{"compound": "SrSi2O2N2", "space_group": "Cmc21", "method": "DFT-r2SCAN", "volume [Å³ per atom]": 12.3}